Simulation summary

Er3InO (space group Pm-3m) was studied in r2SCAN, where its density of states within about 0.2 eV of the Fermi energy equals 1.412 states/eV per atom, its degree of spin polarisation around EF equals -72.11 % and its largest local magnetic moment (spin contribution) equals 2.611 Bohr magnetons. Within r2SCAN, Sn2Al2Se3S (space group Fmm2) (-4.5% strain along [010], no Poisson relaxation) is found to have a density of states within about 0.2 eV of the Fermi energy of 0.229 states/eV per atom, a ΔE vs. the undeformed cell of 9.134 meV per atom and a stress along the uniaxial loading direction (positive for tension) of -2.791 GPa.